According to r²SCAN+rVV10, the band of the antisymmetric C-H stretch of CH3 bonded to C (4 modes per cell) at the reacting site before the step O-H* + (O)2Hf(NEtMe)2* → (O)3Hf(NEtMe)* + HNEtMe (earlier: Hf(NEtMe)4 binds at O-H and loses NEtMe as HNEtMe, then the grafted group loses NEtMe as HNEtMe to another O-H) on amorphous SiO2 with 4.1 OH/nm² (1.5 nm² cell) (remark: such values missed their lab check in r2SCAN+rVV10; one small patch, and a learned potential made the glass) has a harmonic wavenumber (intensity-weighted mean) of 3100 cm-1, an anharmonic wavenumber (Morse estimate) of 2972 cm-1 and a harmonic wavenumber with D in place of H of 2294 cm-1.